Simulation summary

Calculations on monoclinic Ba2Mn2As2O [C2/m, No. 12] with PBEsol yield a largest on-site spin moment of 3.173 μ_B. Calculations on tetragonal TlCuMnSe2 [I-4m2, No. 119] with r²SCAN+rVV10 (remark: not the ground state) yield a largest on-site spin moment of 4.329 μ_B.